First-principles data

When monoclinic Pb<sub>2</sub>Ti<sub>3</sub>O<sub>8</sub> (C2/m) is calculated with GW (G0W0@r²SCAN), the computed bandgap is 3.6 eV.

When the (001) surface of RuSeTe (P213) (12.3 Å film) is calculated with HSE06, the computed bandgap is 1.4 eV.

When the (10-10) surface of MgLaNi2As2 (P-3m1) (10.7 Å film) is calculated with EV93, the computed bandgap is 0.0 eV.

We ran HSE06 on the (001) surface of YScInN3 (P4/nmm) (13.9 Å film) and found that its computed bandgap is 1.5 eV.

When tetragonal La<sub>4</sub>Y<sub>4</sub>Sc (I4/mmm) is calculated with HSE06, the computed bandgap is 0.0 eV.

When the (11-20) face of rhombohedral LaPd<sub>2</sub>Ga (R-3m) (8.8 Å thick film) is calculated with HSE06, the computed bandgap is 0.0 eV.

When the (11-20) face of rhombohedral YAlCO (R-3m) (6.9 Å thick film) is calculated with HSE06, the computed bandgap is 2.1 eV.

When D019 Fe3Ge (P63/mmc) is calculated with r2SCAN, the computed bandgap is 0.0 eV.

When orthorhombic ordered Sc<sub>0.2</sub>In<sub>0.6</sub>Ga<sub>0.2</sub>N (Imm2) is calculated with vdW-DF2, the computed bandgap is 0.4 eV.

We ran PBEsol+DMFT on the (100) face of tetragonal SrMnNiGe<sub>2</sub> (I-4m2) (4.1 Å thick film) and found that its computed bandgap is 0.0 eV.

We ran HSE06 on the (110) face of cubic K<sub>2</sub>GeF<sub>6</sub> (8.7 Å thick film) and found that its computed bandgap is 8.5 eV.

When the (100) face of tetragonal CaCuSn (P4/nmm) (6.7 Å thick film) is calculated with HSE06, the computed bandgap is 0.0 eV.

We ran r2SCAN on a (100)-cut slab of NiAu<sub>2</sub>In (approximately 8 Å in thickness, {110}-oriented in the parent tetragonal frame, tin in place of the outermost indium) and found that its computed bandgap is 0.0 eV.

We ran LDA (VWN) on the (100) face of monoclinic AgIBr<sub>2</sub> (C2/m) (3.7 Å thick film) and found that its computed bandgap is 0.8 eV.

We ran r²SCAN+D3(BJ)-ATM on the (10-10) face of hexagonal Ca<sub>3</sub>PdIn<sub>3</sub>Sn<sub>2</sub> (P-62m) (6.5 Å thick film) and found that its computed bandgap is 0.0 eV.

We ran HSE06 on the (11-20) surface of Hf6InN (R-3) (4.2 Å film) and found that its computed bandgap is 0.0 eV.

When the (010) face of orthorhombic Ca<sub>6</sub>Pt<sub>5</sub>Ag (Cmmm) (22.0 Å thick film) is calculated with HSE06, the computed bandgap is 0.0 eV.

When the (101) surface of Pd5Ni (P4/mmm) (7.9 Å film) is calculated with HISS, the computed bandgap is 0.0 eV.

Measurements on bulk Fe (phase not stated) find a band gap of 0 eV (a metal, no gap). When the (0001) surface of Fe (R-3m) (13.5 Å film) is calculated with PBEsol, the computed bandgap is 0.0 eV.

When the (100) surface of Y2S2Se (Immm) (12.0 Å film) is calculated with LDA, the computed bandgap is 1.4 eV.

When the (110) face of orthorhombic Nb<sub>2</sub>W<sub>2</sub>Mo (Fmm2) (6.5 Å thick film) is calculated with HSE06, the computed bandgap is 0.0 eV.

When the (110) surface of La8PtAu2 (C2/m) (5.0 Å film) is calculated with HSE06, the computed bandgap is 0.0 eV.

We ran SOGGA on tetragonal Ce<sub>4</sub>Cu<sub>4</sub>O<sub>4</sub>TeS<sub>3</sub> (I4mm) and found that its computed bandgap is 0.0 eV.

When the (11-20) face of rhombohedral KIrS<sub>2</sub> (R-3m) (5.6 Å thick film) is calculated with HSEsol, the computed bandgap is 0.0 eV.

When the (010) face of orthorhombic VMo<sub>2</sub> (Cmcm) (13.0 Å thick film) is calculated with PBEsol, the computed bandgap is 0.0 eV.

When La2RuPd (Fm-3m) is calculated with HSE06, the computed bandgap is 0.0 eV.

We ran AK13 on In2Al2Se3Te (Pm) and found that its computed bandgap is 2.2 eV.

We ran HSE06 on the (010) surface of CuPS (Pnma) (5.3 Å film) and found that its computed bandgap is 2.1 eV.

We ran HSE06 on hexagonal Re<sub>3</sub>CdGe<sub>2</sub> (P6/mmm) and found that its computed bandgap is 0.0 eV.

When the (001) face of orthorhombic HfTi<sub>2</sub>Sb (Cmcm) (5.9 Å thick film) is calculated with HSE06, the computed bandgap is 0.0 eV.

When the (100) face of monoclinic Ag<sub>2</sub>Zn<sub>3</sub>Ga<sub>2</sub> (C2/m) (17.3 Å thick film) is calculated with LDA, the computed bandgap is 0.0 eV.

We ran rev-vdW-DF2 on monoclinic W<sub>2</sub>MoS<sub>4</sub>Te<sub>2</sub> (Cm) and found that its computed bandgap is 0.7 eV.